{"compound": "GeO2(101) [P42/mnm] on top of ZnCN2(100) [I-42d]", "method": "r2SCAN+rVV10 with HSE06 band edges", "hole barrier from the film into the substrate [eV]": -0.150, "electron barrier from the substrate into the film [eV]": -1.32}